Calculated properties

[scalar-relativistic r2SCAN] K–Os pair (neutral atoms, isolated), lowest electronic state found, positive if the Os end is positive: dipole moment (0.7 Å apart) = -0.65 D, dipole moment (0.8 Å apart) = -0.04 D, dipole moment (0.9 Å apart) = 0.95 D, dipole moment (1 Å apart) = 0.61 D, dipole moment (1.1 Å apart) = 0.90 D, dipole moment (1.2 Å apart) = 0.72 D
[ωB97M-V without VV10//ωB97X-D3(BJ)] gaseous BH(CO), name: carbonylhydridoboron: dipole moment = 1.47 D
[rev-vdW-DF2] gaseous ZnC14H28N2S4, the monomer of Zn2(C7H14NS2)4 (C7H14NS2 has SMILES CCCCCCNC(=S)[S-]), from the crystal with space group P-1, 1 formula unit per primitive cell: dipole moment = 0.30 D
[scalar-relativistic r2SCAN] an isolated pair of neutral Cl and Se atoms, lowest electronic state found, positive if the Se end is positive: dipole moment (1.8 Å apart) = -0.45 D, dipole moment (2 Å apart) = 0.18 D
[ωB97X-D3(BJ)] gaseous SiHCl2OCH3: dipole moment = 1.41 D
[ωB97M-V without VV10//ωB97X-D3(BJ)] gaseous NbMe, name: methylniobium: dipole moment = 1.85 D
[scalar-relativistic r2SCAN] an isolated pair of neutral Na and Mn atoms, lowest electronic state found, positive if the Mn end is positive: dipole moment (1.6 Å apart) = -2.46 D, dipole moment (1.8 Å apart) = -2.35 D, dipole moment (2 Å apart) = -2.44 D, dipole moment (2.2 Å apart) = -2.59 D, dipole moment (2.4 Å apart) = -2.76 D, dipole moment (2.6 Å apart) = -1.23 D
[ωB97X-D3(BJ)] gaseous MoO(CH3O)Cl2: dipole moment = 3.70 D
[PBE0-D3(BJ)] gaseous [TaH5]2: dipole moment = 4.07 D, HOMO energy = -7.88 eV, calculated HOMO-LUMO gap = 4.75 eV, zero-point energy = 190.9 kJ/mol, standard entropy at 298 K = 349 J/(mol K), harmonic wavenumber of the strongest infrared band = 1716 cm-1
[ωB97M-V without VV10//ωB97X-D3(BJ)] gaseous ZnMe2(NHMe2), name: (dimethylamine)dimethylzinc: dipole moment = 3.79 D
[PBE0-D3(BJ)] gaseous LaCp2(iPr): dipole moment = 2.65 D, HOMO energy = -5.30 eV, calculated HOMO-LUMO gap = 4.07 eV, zero-point energy = 677.3 kJ/mol, standard entropy at 298 K = 511 J/(mol K), harmonic wavenumber of the strongest infrared band = 781 cm-1
[PBE0-D3(BJ)] gaseous ZnEt2(thf), thf: tetrahydrofuran: dipole moment = 3.02 D, HOMO energy = -6.09 eV, calculated HOMO-LUMO gap = 5.78 eV, zero-point energy = 649.6 kJ/mol, standard entropy at 298 K = 508 J/(mol K), harmonic wavenumber of the strongest infrared band = 3014 cm-1
[ωB97X-D3(BJ)] gaseous MoH2Cp2: dipole moment = 1.38 D
[ωB97M-V without VV10//ωB97X-D3(BJ)] gaseous OCH2CF3, name: 2,2,2-trifluoroethoxyl radical: dipole moment = 2.18 D
[ωB97X-D3(BJ)] gaseous AlH2(CH3CH(CH3)O): dipole moment = 1.07 D
[ωB97M-V without VV10//ωB97X-D3(BJ)] gaseous VO2, name: vanadium dioxide: dipole moment = 5.93 D
[ωB97M-V without VV10//ωB97X-D3(BJ)] gaseous SnH3Cl, name: chlorotrihydridotin: dipole moment = 2.48 D
[PBE0-D3(BJ)] gaseous Fe(acnac)3, acnac: 4-methylamino-3-penten-2-onato (remark: a ground state's spin is unsure): dipole moment = 2.32 D, HOMO energy = -5.28 eV, calculated HOMO-LUMO gap = 4.19 eV, zero-point energy = 1220.2 kJ/mol, standard entropy at 298 K = 755 J/(mol K), harmonic wavenumber of the strongest infrared band = 1580 cm-1
[scalar-relativistic r2SCAN] Mn–Re pair (neutral atoms, isolated), lowest electronic state found, positive if the Re end is positive: dipole moment (0.3 Å apart) = -0.13 D, dipole moment (0.35 Å apart) = 0.95 D, dipole moment (0.4 Å apart) = -2.37 D, dipole moment (0.45 Å apart) = 0.26 D, dipole moment (0.5 Å apart) = -1.19 D, dipole moment (0.6 Å apart) = 0.05 D
[PBE0-D3(BJ)] gaseous TaCl3 (remark: a ground state's spin is unsure): dipole moment = 0.36 D, HOMO energy = -5.91 eV, calculated HOMO-LUMO gap = 3.30 eV, zero-point energy = 8.3 kJ/mol, standard entropy at 298 K = 343 J/(mol K), harmonic wavenumber of the strongest infrared band = 380 cm-1
[scalar-relativistic r2SCAN] In–Ba pair (neutral atoms, isolated), lowest electronic state found, positive if the Ba end is positive: dipole moment (1.4 Å apart) = 6.92 D, dipole moment (1.5 Å apart) = 7.23 D, dipole moment (1.6 Å apart) = 7.37 D, dipole moment (1.8 Å apart) = 7.43 D, dipole moment (2 Å apart) = 7.46 D, dipole moment (2.2 Å apart) = 7.60 D
[PBE0-D3(BJ)] gaseous ReCp(CO)3: dipole moment = 4.77 D, HOMO energy = -6.83 eV, calculated HOMO-LUMO gap = 6.17 eV, zero-point energy = 292.1 kJ/mol, standard entropy at 298 K = 446 J/(mol K), harmonic wavenumber of the strongest infrared band = 2047 cm-1
[scalar-relativistic r2SCAN] an isolated pair of neutral Ar and As atoms, lowest electronic state found, positive if the As end is positive: dipole moment (3 Å apart) = -0.52 D, dipole moment (3.25 Å apart) = -0.30 D, dipole moment (3.5 Å apart) = -0.16 D
[scalar-relativistic r2SCAN] Mo–Pd pair (neutral atoms, isolated), lowest electronic state found, positive if the Pd end is positive: dipole moment (2.2 Å apart) = -0.92 D